First-principles data

Calculations on a (10-1) slab of monoclinic zirconium niobium carbide (Zr5NbC6) (#12) with r²SCAN yield a surface formation energy of 1.6 J/m^2.
With r2SCAN+U, we obtain for a (001) slab of tetragonal Ni2O(SO4) (#141) a surface formation energy of 0.9 J/m^2.
With r²SCAN, we obtain for the (11-26) surface of Dy3Ir7B2 (R-3m) a surface formation energy of 2.1 J/m^2.
Calculations on a (130) slab of orthorhombic Tb2Rh3Ga5 intermetallic (#72) with r²SCAN yield a surface formation energy of 1.6 J/m^2.
Calculations on the (121) surface of SrAuGa (Imm2) with r²SCAN yield a surface formation energy of 0.8 J/m^2.
With r2SCAN+U, we obtain for the mullite-type Bi2Fe4O9(010) surface a surface formation energy of 0.8 J/m^2.
Calculations on a (110) slab of orthorhombic Y2Co3Al9 intermetallic (#63) (non-spin-polarized) with r²SCAN yield a surface formation energy of 1.7 J/m^2.
With r2SCAN+rVV10, we obtain for the (100) surface of Rb2TeSe4 (C2/m) a surface formation energy of 0.3 J/m^2.
With r²SCAN, we obtain for a (001) slab of tetragonal ruthenium zinc silicide (Ru5ZnSi4) (#123) a surface formation energy of 2.0 J/m^2.
With r²SCAN, we obtain for a (116) slab of tetragonal ScTi2Al5 intermetallic (#139) a surface formation energy of 1.7 J/m^2.
With r²SCAN, we obtain for the (01-12) surface of Th3AsN3 (R3m) (remark: may be polar) a surface formation energy of 1.2 J/m^2.
With r²SCAN, we obtain for a (110) slab of cubic sodium calcium phosphide (NaCaP) (#216) a surface formation energy of 0.7 J/m^2.
With r²SCAN, we obtain for the (11-20) surface of NaSr3RuO6 (R-3c) a surface formation energy of 1.0 J/m^2.
Calculations on a (102) slab of tetragonal zinc beryllium telluride (ZnBe3Te4) (#121) with r2SCAN+rVV10 yield a surface formation energy of 0.5 J/m^2.
With r²SCAN, we obtain for a (310) slab of orthorhombic magnesium beryllium selenide (MgBe2Se3) (#36) a surface formation energy of 0.5 J/m^2.
With r2SCAN+rVV10, we obtain for the (110) surface of Mg2HgTe2Se (Cmc21) a surface formation energy of 0.3 J/m^2.
With r²SCAN, we obtain for a (116) slab of tetragonal CoPd7 intermetallic (#139) a surface formation energy of 1.7 J/m^2.
With r²SCAN, we obtain for a (10-14) slab of rhombohedral strontium cobalt oxide (Sr3Co2O6) (#167) a surface formation energy of 1.1 J/m^2.
With r²SCAN, we obtain for the (221) surface of A15 Nb3Pt (Pm-3n) a surface formation energy of 2.6 J/m^2.
Calculations on a (10-12) slab of trigonal Pd3Au2Bi intermetallic (#164) with r²SCAN yield a surface formation energy of 0.9 J/m^2.
Calculations on a (102) slab of tetragonal lithium beryllium iodide (Li2BeI4) (#82) with r2SCAN+rVV10 yield a surface formation energy of 0.3 J/m^2.
Calculations on the (111) surface of Mn2Al13 (P-1) with r²SCAN (remark: perhaps lowered by a distortion) yield a surface formation energy of 1.2 J/m^2.
Calculations on a (411) slab of cubic Sm3Au3Bi4 intermetallic (#220) with r²SCAN (remark: may be polar) yield a surface formation energy of 0.9 J/m^2.
Calculations on the (100) surface of P2Br4 (P-1) with r2SCAN+D4 yield a surface formation energy of 0.1 J/m^2.
Calculations on the monoclinic CoTeO4(11-1) surface (#14) with r²SCAN yield a surface formation energy of 0.8 J/m^2.
Calculations on the β-bismuth(I) iodide(201) surface with r2SCAN+rVV10 yield a surface formation energy of 0.1 J/m^2.
With r²SCAN, we obtain for a (211) slab of cubic CuBC4N4 (copper(I) tetracyanoborate) (#215) a surface formation energy of 0.4 J/m^2.
With r²SCAN, we obtain for the cubic ordered Mg0.75Zn0.25O(110) surface (#221) a surface formation energy of 1.6 J/m^2.
Calculations on a (112) slab of tetragonal La5Ag3 intermetallic (#140) with r²SCAN yield a surface formation energy of 0.8 J/m^2.
Calculations on the (401) surface of Cs2AgF4 (Cmce) with r²SCAN yield a surface formation energy of 0.2 J/m^2.
With r²SCAN, we obtain for a (001) slab of monoclinic Sr2CuIn3 intermetallic (#8) a surface formation energy of 0.5 J/m^2.
Calculations on the C15 HfW2(211) surface with r²SCAN yield a surface formation energy of 3.4 J/m^2.